Relaxed structures from a DFT study of the aqueous equilibrium [Ge(H2PO4)2(OH)2(H2O)] + H2O ⇌ [Ge(H2PO4)2(OH)3(H2O)]⁻ + H⁺; ligand, in any protonation state: phosphate

They can include metastable forms and fragments. Learned potentials proposed many of the starting structures.

A dissolved species (1 Ge, 7 H, 11 O and 2 P atoms, charge -1, singlet), relaxed in B3LYP-D4 in a continuum of water:
21
pbc="F F F"
Ge -0.827 -0.841 -0.015
O 0.466 -0.303 -1.15
P 0.914 1.213 -1.407
O 1.91 1.076 -2.653
O 1.749 1.673 -0.246
O -0.311 2.005 -1.774
O 0.363 -1.621 1.188
P 1.367 -0.992 2.207
O 2.457 -0.184 1.41
O 2.012 -1.986 3.089
O 0.523 0.068 3.044
O -1.425 0.292 1.238
O -1.607 -2.382 -0.374
O -2.096 0.108 -1.42
H 2.151 0.558 0.778
H -2.991 0.345 -1.122
H -0.276 0.376 2.541
H -1.617 0.958 -1.669
H 1.466 0.893 -3.499
H -1.953 1.034 0.904
H -2.276 -2.291 -1.071

A dissolved species (1 Ge, 9 H, 12 O and 2 P atoms, charge -1, singlet), relaxed in B3LYP-D4 in a continuum of water:
24
pbc="F F F"
Ge -0.522 0.166 0.601
O 0.045 1.425 -0.76
P 1.49 1.823 -1.135
O 1.44 2.705 -2.449
O 2.204 0.525 -1.684
O 2.213 2.485 -0.007
O -1.662 -0.681 -0.683
P -1.82 -2.206 -0.921
O -2.091 -2.849 0.507
O -0.393 -2.73 -1.394
O -2.863 -2.605 -1.89
O 0.916 -0.946 0.06
O -0.895 -1.024 1.98
O 0.852 1.15 1.896
O -1.794 1.351 1.152
H 1.333 3.66 -2.296
H 1.891 -0.241 -1.115
H -1.672 -2.283 1.231
H 0.311 -2.204 -0.916
H 1.386 -1.318 0.821
H -1.507 -0.622 2.616
H 1.411 0.531 2.395
H 1.474 1.729 1.372
H -1.751 2.159 0.619

A dissolved species (1 Ge, 5 H, 10 O and 2 P atoms, charge -1, singlet), relaxed in B3LYP-D4 in a continuum of water:
18
pbc="F F F"
Ge -0.724 -0.859 1.161
O 0.214 -1.72 -0.088
P 0.751 -1.539 -1.567
O 0.894 -2.83 -2.261
O -0.256 -0.581 -2.304
O 2.129 -0.794 -1.43
O 0.03 0.738 1.407
P 0.479 1.729 0.215
O 1.914 1.457 -0.129
O -0.527 1.588 -0.897
O 0.421 3.163 0.9
O -0.5 -1.873 2.568
O -2.424 -0.725 0.731
H 2.111 0.094 -0.932
H -0.477 3.482 1.1
H -1.056 -1.612 3.321
H -2.578 -0.035 0.061
H -0.399 0.319 -1.853

A dissolved species (1 Ge, 7 H, 11 O and 2 P atoms, charge -1, singlet), relaxed in B3LYP-D4 in a continuum of water:
21
pbc="F F F"
Ge 0.376 -0.448 0.593
O -1.401 -1.023 1.144
P -2.705 -0.631 0.404
O -2.977 0.831 0.426
O -3.889 -1.5 1.007
O -2.595 -1.252 -1.049
O 2.125 0.35 -2.445
P 2.492 0.962 -1.144
O 2.161 0.085 0.087
O 1.804 2.37 -0.877
O 4.047 1.263 -1.134
O 1.098 -1.322 1.965
O -0.064 1.304 0.706
O 0.069 -1.254 -1
H -4.36 -1.08 1.747
H -1.631 -1.337 -1.301
H 1.002 2.243 -0.296
H 4.385 1.706 -0.335
H 0.404 -1.752 2.489
H -1.035 1.433 0.7
H 0.693 -0.947 -1.688

A dissolved species with 12 outer waters (1 Ge, 31 H, 23 O and 2 P atoms, charge -1, singlet), relaxed in B3LYP-D4 in a continuum of water:
57
pbc="F F F"
Ge 0.659 0.563 0.006
O -1.181 0.983 0.494
P -2.494 0.923 -0.317
O -2.708 2.039 -1.28
O -3.692 0.874 0.694
O -2.489 -0.495 -1.052
O 3.558 0.37 -2.746
P 3.578 0.834 -1.322
O 2.485 0.198 -0.443
O 3.41 2.413 -1.212
O 4.965 0.52 -0.677
O 1.086 0.351 1.731
O 0.831 2.178 -0.774
O 0.083 -0.882 -0.892
H -3.553 0.373 1.567
H -1.538 -0.81 -1.149
H 2.448 2.637 -1.084
H 4.981 0.557 0.361
H 0.333 -0.001 2.27
H 0.042 2.733 -0.664
H 0.681 -1.161 -1.652
O 3.111 -1.487 2.242
H 2.979 -1.778 3.157
H 2.359 -0.876 2.058
O -3.306 -2.971 0.135
H -3.227 -2.086 -0.272
H -3.914 -2.852 0.902
O 2.912 2.314 2.472
H 2.835 2.563 3.405
H 2.195 1.657 2.318
O -3.402 -0.356 2.958
H -2.442 -0.609 3.069
H -3.619 0.226 3.703
O 1.937 1.767 -4.47
H 2.466 2.031 -5.237
H 2.567 1.295 -3.871
O 4.932 0.544 1.867
H 4.402 -0.268 2.065
H 4.313 1.273 2.122
O 1.541 -1.567 -2.991
H 0.984 -1.185 -3.711
H 2.313 -0.959 -2.942
O 0.056 -0.181 -4.871
H 0.706 0.566 -4.831
H 0.1 -0.507 -5.782
O -0.832 -1.071 3.039
H -0.775 -1.788 2.342
H -0.51 -1.47 3.862
O -0.693 -2.821 1.024
H -1.631 -2.963 0.745
H -0.33 -2.234 0.326
O -4.93 -2.558 2.347
H -4.819 -3.254 3.012
H -4.419 -1.788 2.692
O -5.247 2.853 -1.937
H -4.341 2.552 -1.687
H -5.757 2.79 -1.116

A dissolved species with 12 outer waters (1 Ge, 29 H, 22 O and 2 P atoms, charge -1, singlet), relaxed in B3LYP-D4 in a continuum of water:
54
pbc="F F F"
Ge 0.375 -0.392 0.918
O 1.732 -0.956 -0.111
P 2.56 -0.589 -1.396
O 3.036 -1.793 -2.108
O 1.64 0.301 -2.307
O 3.755 0.302 -0.895
O 0.665 1.314 1.326
P 1.37 2.463 0.431
O 2.86 2.327 0.59
O 0.859 2.325 -0.989
O 0.847 3.781 1.094
O 0.488 -1.327 2.388
O -1.148 -0.592 0.076
H 3.496 1.095 -0.326
H -0.171 3.901 0.973
H 0.252 -2.296 2.224
H -1.45 0.26 -0.381
H 1.307 1.163 -1.851
O -0.26 2.105 3.946
H 0.12 1.902 3.07
H -0.382 1.216 4.356
O -1.082 -3.24 -0.712
H -1.271 -2.282 -0.586
H -1.911 -3.638 -1.018
O -0.214 -3.016 -4.752
H 0.246 -3.329 -3.929
H -1.088 -3.433 -4.725
O -2.625 3.205 3.2
H -1.798 2.762 3.529
H -3.287 2.499 3.151
O -1.7 3.946 0.753
H -1.912 3.226 0.123
H -2.106 3.67 1.616
O -2.563 0.963 -3.576
H -3.278 0.31 -3.525
H -1.763 0.449 -3.867
O 1.046 -3.75 -2.454
H 0.345 -3.538 -1.797
H 1.752 -3.082 -2.31
O -0.126 -3.822 1.801
H -0.527 -3.711 0.904
H -0.836 -4.178 2.357
O -1.786 1.689 -1.06
H -2.118 1.487 -1.971
H -0.846 1.97 -1.174
O -0.277 -0.29 -4.332
H 0.393 -0.157 -3.633
H -0.296 -1.266 -4.486
O -0.507 -0.502 4.832
H -1.434 -0.779 4.893
H -0.195 -0.848 3.964
O 3.615 0.732 2.788
H 2.859 0.145 2.934
H 3.34 1.301 2.036

A dissolved species with 12 outer waters (1 Ge, 33 H, 24 O and 2 P atoms, charge -1, singlet), relaxed in B3LYP-D4 in a continuum of water:
60
pbc="F F F"
Ge -0.098 0.362 0.564
O 1.672 0.475 -0.175
P 2.376 0.236 -1.524
O 1.387 0.186 -2.662
O 3.243 -1.072 -1.42
O 3.477 1.326 -1.723
O 2.141 -2.95 -0.017
P 1.227 -2.486 1.084
O 0.092 -1.559 0.623
O 0.573 -3.75 1.742
O 2.039 -1.718 2.201
O -1.805 0.099 1.252
O 0.761 0.513 2.235
O -0.279 2.183 0.245
O -0.83 0.031 -1.3
H 2.821 -1.829 -0.887
H 3.129 2.307 -1.722
H -0.272 -3.556 2.301
H 1.635 -0.794 2.35
H -2.382 0.88 1.097
H 0.125 0.405 2.966
H -1.17 2.496 0.489
H -1.214 -0.907 -1.444
H -0.082 0.122 -1.964
O -3.109 2.449 0.555
H -3.292 2.208 -0.387
H -3.93 2.814 0.917
O -0.027 3.201 -2.283
H -0.164 2.795 -1.389
H -0.586 3.992 -2.285
O -2.953 -2.305 0.817
H -3.917 -2.226 0.851
H -2.598 -1.385 0.958
O -3.106 1.544 -2.016
H -2.295 1.02 -1.83
H -3.786 0.884 -2.218
O 2.594 3.702 -1.661
H 1.68 3.606 -2.029
H 2.42 3.835 -0.691
O 1.161 -2.026 -4.222
H 1.294 -1.201 -3.692
H 2.019 -2.202 -4.636
O 3.003 2.015 2.607
H 2.188 1.458 2.536
H 3.053 2.271 3.54
O 1.776 3.868 0.926
H 0.999 3.289 0.728
H 2.312 3.32 1.545
O -1.427 -0.595 3.83
H -2.057 -0.222 4.465
H -1.739 -0.303 2.934
O 0.469 -3.735 -2.167
H 1.091 -3.516 -1.441
H 0.767 -3.178 -2.926
O -1.591 -3.249 3.021
H -2.182 -3.041 2.257
H -1.495 -2.374 3.466
O -1.838 -2.311 -1.727
H -1.049 -2.904 -1.808
H -2.25 -2.498 -0.853
